According to DFT (r2SCAN), Mn at the Σ7 symmetric tilt GB with (321) boundary plane and [-111] rotation axis in fcc Cu (one solute atom per 0.96 nm²) (remark: not checked against measurements) has a solute energy at the fracture surface, left in place after cleavage, relative to substitutional solution in bulk Cu (negative = segregates) of -0.15 eV.